Computed values

formula  symmetry  theory  remark  mixing enthalpy with respect to Cmcm BaLu₂O₄ and Cmcm PbLu₂O₄ [meV per atom]
barium lead lutetium oxide (BaPbLu₄O₈)  Amm2  MACE-MPA-0 (machine-learned potential)  doubtful: the cell and its end members may not have kept one structure  -4.299